First-principles data

Formula; Space group; Theory; Result
CaPdZn; Pnma; r²SCAN; net moment 0.00 μB per atom
CsCu4Se3; P4/mmm, #123; r²SCAN; volume 21.1 Å³ per atom
KO8S2Sc; P-3, #147; r²SCAN+rVV10; volume 13.7 Å³ per atom
Cd2Cl2S; I-4m2, #119; r²SCAN+D4; net moment 0.00 μB per atom
H2ZnZr2; I4/mmm, #139; phonons alone in r²SCAN, at 300 K; mean free path of electrons at 300 K in r2SCAN 4.9 nm
BiSe2Ta; P-6m2, #187; r²SCAN; "density 9.37 g/cm³; cohesive energy 4.48 eV/atom; states at Fermi level 0.284 per eV per atom"
zirconium pyrophosphate; R-3, #148; perturbation theory for the Raman spectrum (r²SCAN, on vdW-DF3-opt2's modes); "scattering efficiency of the strongest Raman line between 700 and 1400 cm⁻¹ 144.5 10⁻⁹ per cm and steradian; share of the strongest Raman line between 700 and 1400 cm⁻¹ in the area of all above 50 cm⁻¹, longitudinal ones aside 57 %; scattering efficiency of all the Raman lines between 700 and 1400 cm⁻¹, longitudinal ones aside 151.4 10⁻⁹ per cm and steradian"
Cr2O6U; P-31m, #162; r²SCAN; "largest atomic moment 2.29 μB; magnetisation 0.00 T; lead of parallel spins over the best other order -50.2 meV per magnetic atom"